First-principles data

compound & space group & system & method & remark & surface energy γ [J/m²] \\
\hline
ordered Rb₀.₅Li₀.₅Cl(100) slab & #63 & film 6.1 angstroms in thickness & HSEsol & doubtful: it includes the strain energy of another functional's geometry & 0.3 \\
Cs₂F₄V(100) slab & #139 & film 8.5 angstroms in thickness & HSE & not the ground state & 0.3 \\